According to r²SCAN ΔSCF on r²SCAN+rVV10 geometries, a surface N atom (bonded to 3 Si, and to Al of the adsorbate; 0.1 Å below the adsorbate-free surface's top heavy atom) beside reacted AlMe2Cl (split into CH3Al (on N), CH3 (on Si) and Cl (on Si)) on clean β-Si3N4(10-10) surface (coverage = 0.76/nm2) (remark: its lab check passed, but had no case like this; other products may be lower) has a core-level N 1s binding energy (from the vacuum level of the adsorbate-free surface, calibrated to one measured line) of 404.16 eV, a core-level N 1s binding-energy shift (relative to the substrate's own line) of 0.65 eV, an initial-state part of the N 1s shift (relative to the substrate's own line) of 0.70 eV and a final-state (screening) part of the N 1s shift (relative to the substrate's own line) of -0.05 eV.
According to RPBE ΔSCF on r²SCAN+rVV10 geometries, an N atom (bonded to N, and to Ir of the surface) of intact adsorbed N2 on bare Ir(111) (coverage 0.98 per nm²) has a core-level N 1s binding energy (from the Fermi level, calibrated to one measured line) of 400.45 eV.
At the HSE06 ΔSCF on r²SCAN+rVV10 geometries level, an N atom (bonded to 2 C and Hf, and to Hf of the surface; one of 2 alike) of intact adsorbed Hf(NMe2)4 on clean (-111) face of HfO2 in the monoclinic phase (coverage = 0.76/nm2) (remark: its lab check passed, but had no case like this) shows a core-level N 1s binding energy (from the vacuum level of the adsorbate-free surface, calibrated to one measured line) of 402.90 eV.
At the HSE06 ΔSCF on r²SCAN+rVV10 geometries level, a surface N atom (bonded to 3 Al, and to C of the adsorbate; level with the adsorbate-free surface's top heavy atom) beside intact adsorbed HCOOH on clean AlN(10-10) (coverage = 1.08/nm2) (remark: its lab check passed, but had no case like this; at best metastable, as a reacted form is lower) shows a core-level N 1s binding energy (from the vacuum level of the adsorbate-free surface, calibrated to one measured line) of 401.65 eV and a core-level N 1s binding-energy shift (relative to the substrate's own line) of 0.53 eV.
At the HSE06 ΔSCF on r²SCAN+rVV10 geometries level, an N atom (in C2H6N; bonded to 2 C, and to 2 Ga of the surface) of the adsorbed product of the step Hf(NMe2)4 → Hf(NMe2)3* + NMe2* on bare GaN(10-10) (coverage 1.01 per nm²) (remark: its lab check passed, but had no case like this; the product may have lower forms) shows a core-level N 1s binding energy (from the vacuum level of the adsorbate-free surface, calibrated to one measured line) of 403.33 eV and a core-level N 1s binding-energy shift (relative to the substrate's own line) of 1.54 eV.
At the HSE06 ΔSCF on r²SCAN+rVV10 geometries level, an N atom (bonded to 2 N) of intact adsorbed benzotriazole on amorphous Al2O3 with a surface OH density of 7.2 nm⁻² (coverage = 0.90/nm2) (remark: its lab check passed, but had no case like this; one small patch, and a learned potential made the glass; the surface is metastable, as it has a lower form) shows a core-level N 1s binding energy (from the vacuum level of the adsorbate-free surface, calibrated to one measured line) of 406.31 eV.
At the PBEsol ΔSCF on r²SCAN+rVV10 geometries level, an N atom (bonded to 3 H, and to Cu of the surface) of intact adsorbed NH3 on bare Cu(111) (coverage 1.14 per nm²) shows a core-level N 1s binding energy (from the Fermi level, calibrated to one measured line) of 399.94 eV.
At the RPBE ΔSCF on r²SCAN+rVV10 geometries level, an N atom (in C9H17N2Zr; bonded to 2 C and Zr, and to Mo of the surface) of reacted ZrCp(NMe2)3 (split into C9H17N2Zr (on Mo and O) and C2H6N (on Mo)) on Mo(110), with half a layer of O in threefold hollows (2×1) (coverage 0.89 per nm²) (remark: its lab check passed, but had no case like this; other products may be lower) shows a core-level N 1s binding energy (from the Fermi level, calibrated to one measured line) of 398.26 eV.
At the PBEsol ΔSCF on r²SCAN+rVV10 geometries level, an N atom (in C8H18MoN2; bonded to C and Mo; one of 2 alike) of the adsorbed product of the step O-H* + O-Mo(NtBu)2(NMe2)* → (O)2Mo(NtBu)2* + HNMe2 (earlier: Mo(NtBu)2(NMe2)2 binds at O-H and loses NMe2 as HNMe2) on amorphous SiO2 with a surface OH density of 4.1 nm⁻² (coverage = 0.69/nm2) (remark: its lab check passed, but had no case like this; one small patch, and a learned potential made the glass; the surface is metastable, as it has a lower form; the product may have lower forms) shows a core-level N 1s binding energy (from the vacuum level of the adsorbate-free surface, calibrated to one measured line) of 403.31 eV.
At the PBEsol ΔSCF on r²SCAN+rVV10 geometries level, an N atom (bonded to 2 C and Si, and to Ru of the surface) of intact adsorbed SiMe3(NMe2) on clean RuAl(110) (coverage = 1.00/nm2) (remark: its lab check passed, but had no case like this) shows a core-level N 1s binding energy (from the Fermi level, calibrated to one measured line) of 399.45 eV.
According to r²SCAN ΔSCF on r²SCAN+rVV10 geometries, an N atom (in C9H24NO3Si, which has no bond to the surface; bonded to 3 H and C; donating an H bond to O) of reacted (3-aminopropyl)triethoxysilane (turned into C9H24NO3Si (with H from the slab, with no bond to the surface)) on H/Ru(0001) (1 ML, fcc hollow) (coverage = 0.63/nm2) (remark: its lab check passed, but had no case like this; other products may be lower; a charge-transfer final state, so the main line may lie higher) has a core-level N 1s binding energy (from the Fermi level, calibrated to one measured line) of 401.98 eV.
At the r²SCAN ΔSCF on r²SCAN+rVV10 geometries level, an N atom (bonded to 2 C and Sn) of intact adsorbed Sn(NMe2)4 on clean NiAl(110) (coverage = 1.08/nm2) (remark: its lab check passed, but had no case like this; partly dissociated, with a bond stretched by over 18%; the hole is probably overscreened in this small cell; a charge-transfer final state, so the main line may lie higher) shows a core-level N 1s binding energy (from the Fermi level, calibrated to one measured line) of 398.10 eV.